clean Si(001)-2×1 at an in-plane strain of +1.5%, reaction PH3(g) → PH2* + H* (dissociative adsorption) at the two atoms of one dimer (bare Si and bare Si), 2.44 nm² cell
functional: transition-state theory on r2SCAN+rVV10
remark: this method missed its lab check on barriers
log10 of the rate constant in s⁻¹ from the adsorbed state at 400 °C: 8.1
log10 of the rate constant in s⁻¹ from the adsorbed state at 600 °C: 9.1
log10 of the rate constant in s⁻¹ from the adsorbed state at 800 °C: 9.8
log10 of the rate constant in s⁻¹ from the adsorbed state at 1000 °C: 10.2

Si0.5Ge0.5(100)-(2×1) surface, each dimer atom capped by one H, etch step (*Ge)Ge(OH)3 + H2O(g) + H2O(g) → *GeH + Ge(OH)4(g) + H2O(g) (H2O breaking the last Ge-Ge back bond, with a second H2O as the proton's relay; once the site has reacted with 2 H2O), 1.22 nm² cell
functional: transition-state theory on ωB97M-V//r2SCAN+rVV10 with a CCSD(T) cluster correction
remark: r2SCAN+rVV10 missed its lab check on barriers; a higher saddle may lie on the way; a lower path may exist; one random arrangement of the alloy
log10 of the rate constant (s⁻¹) from the adsorbed state at 25 °C: -22.3
log10 of the rate constant (s⁻¹) from the adsorbed state at 250 °C: -7.8
log10 of the rate constant (s⁻¹) from the adsorbed state at 600 °C: -0.1

α-cristobalite SiO2(101) with 4.9 single silanols per nm², reaction O-AlCl2* + H2O → O-AlCl(OH)* + HCl (co-reactant's ligand exchange; following O-H* + AlCl3 → O-AlCl2* + HCl; the grafted Al is bonded to one O and one OH of the surface), 1.63 nm² cell
functional: transition-state theory on r2SCAN+rVV10
remark: this method missed its lab check on barriers; a higher saddle may lie on the way; the products lie above the transition state
log10 of the rate constant in s⁻¹ from the adsorbed state at 400 °C: 4.2

β-Si3N4 (0001) surface with NH2 and NH densities of 6.0 and 6.0 nm⁻², respectively, reaction N-H* + AlCl3 → N-AlCl2* + HCl (first ligand exchange), 1.50 nm² cell
functional: transition-state theory on HSE06-D3(BJ)//r2SCAN+rVV10
remark: r2SCAN+rVV10 missed its lab check on barriers; the products lie above the transition state; the saddle may be that of another motion
log10 of the rate constant in s⁻¹ from the adsorbed state at 100 °C: -4.2
log10 of the rate constant in s⁻¹ from the adsorbed state at 200 °C: -0.6
log10 of the rate constant in s⁻¹ from the adsorbed state at 300 °C: 1.8
log10 of the rate constant in s⁻¹ from the adsorbed state at 400 °C: 3.5